{"formula": "Ti₂Ge₃", "sg": "Cmce", "xc": "r²SCAN", "mean atoms-in-molecules (AIM) basin volume for Ti [Å^3]": 10.9, "mean atoms-in-molecules (AIM) basin volume for Ge [Å^3]": 20.7}
{"formula": "Sc₃BiSb₂", "sg": "C2/c", "xc": "r2SCAN+rVV10", "mean atoms-in-molecules (AIM) basin volume for Sc [Å^3]": 12.4, "mean atoms-in-molecules (AIM) basin volume for Bi [Å^3]": 39.5, "mean atoms-in-molecules (AIM) basin volume for Sb [Å^3]": 38.8}